Calculations on Mn_{Ga}–H_{i} in wurtzite gallium nitride (charge +1, Cs symmetry, atom: the defect's H, with 1 N and 1 Mn as neighbours) with r2SCAN meta-GGA yield a N-H-Mn angle of 171 deg, a d(H···N) to the closest acceptor that N–H points towards of 2.54 Å, a donor–acceptor distance d(N···N) for the closest acceptor faced by N–H of 3.39 Å and a N-H···N angle to the nearest acceptor that the N-H bond points toward of 141 deg.